First-principles data

| compound | symmetry | case | method | remark | result |
|---|---|---|---|---|---|
| (110)-oriented tetragonal Sc4Ru3Si surface | P4/mmm | t_film = 4.6 Å | optB88-vdW | - | density of states within about 0.2 eV of the Fermi level 0.911 states/eV per atom |
| MgNb2S4 | Pnnm | - | MACE-MPA-0 (machine-learned potential) | - | volume 18.0 Å³ per atom |
| (100)-oriented tetragonal FeCoPtNi surface | I-4m2 | t_film = 3.7 Å | HISS | doubtful | work function 4.42 eV |
| monoclinic CsTl2H3F6 | C2/m | - | DFT-PBEsol | - | energy of formation -1.90 eV per atom |
| HfRh2Ag | P4/mmm | neutral Hf-on-Ag antisite, 32-atom cell | DFT-HSE06 | doubtful | density of states within about 0.4 eV of the Fermi level 0.283 states/eV per atom |
| SrAu2SnSe2S2 | C2 | - | DFT-PBEsol | - | density 6.557 g/cm³; mean distance to the nearest neighbour 2.459 Å; lattice constant a 10.08 Å; lattice constant b 8.174 Å; lattice constant c 6.619 Å; β of the conventional cell 130.2 ° |
| TiNi4P2 | P42/mnm | - | r2SCAN+rVV10 | - | calculated band gap 0.00 eV |
| (11-20)-oriented rhombohedral ordered Cd0.8Hg0.2Se surface | R3m | t_film = 8.6 Å | DFT-HSE06 | - | ionization potential 6.19 eV |